Computed values

HSE run on Pb2CrWO6 (Fm-3m), +1.6% uniaxial strain along [110] finished: largest spin moment on one atom = 2.667 μB
MS2 run on CoCl2 (Fm-3m) (remark: not the ground state) finished: net moment = 1.00 μB per atom
GGA-PBEsol run on CaPb2O5 (P-1, no. 2) finished: calculated band gap = 0.55 eV
HSE run on Mo6IrRh (Pm-3, no. 200) finished: density of states within about 0.2 eV of the Fermi level = 0.800 states/eV per atom
SCAN+rVV10 run on Zr4NiGa (P4/mcc, no. 124) finished: calculated band gap = 0.00 eV
HSE run on Li2CrBr4 (C2/m, no. 12) finished: mean distance from the Br site to its first shell of neighbours = 2.745 Å
GGA-PBEsol run on MnFe2MgN (P4/mmm, no. 123) finished: density of states within about 0.2 eV of the Fermi level = 0.808 states/eV per atom, spin polarisation near the Fermi level = -26.89 %, shear modulus (Hill average) = 107.9 GPa, Young's modulus (Hill average) = 273.9 GPa, elastic constant C11 = 337.1 GPa, elastic constant C12 = 109.0 GPa
rev-vdW-DF2 run on NbWTa2Te8 (Pmm2, no. 25) finished: density of states within about 0.4 eV of the Fermi level = 0.649 states/eV per atom